r²SCAN run on trigonal Sc3AsS2 [P-3m1, no. 164] finished: magnitude of the S quadrupole coupling constant = 1.13 MHz, highest NQR transition frequency for S = 0.566 MHz